Computed values

At the r2SCAN+rVV10 level, Ag6 Bi1 Br12 (space group R-3, #148) shows a mean Bader charge (Ag) of 0.59 e, a mean Bader charge (Bi) of 1.51 e and a mean Bader charge (Br) of -0.42 e.